Compound & Symmetry & System & Method & Result \\
\hline
CoCaNaH₆ & F4̄3m & using the NaSrCoH₆ cell parameters & r2SCAN & calculated bandgap energy 2.43 eV \\
AgLi₃I₄ & Amm2 & - & PBEsol & m_e* 0.27 m₀ \\
ordered Sr₀.₂₅Ca₀.₇₅Po & Pm3̄m & +1% isotropic strain within the (110) plane & HSE06 & mass density 5.888 g/cm3; average distance from each atom to its closest neighbor 3.317 Å; smallest first-neighbour distance of polonium 3.317 Å; d_max from Po to its first coordination shell 3.345 Å; out-of-plane strain normal to (110) -0.814 % \\
C₂H₆Hg₂O₆Se₂ & C2/c & external pressure of 6 GPa & HSE06+D3 & calculated lowest direct band-gap energy E_dir 3.200 eV \\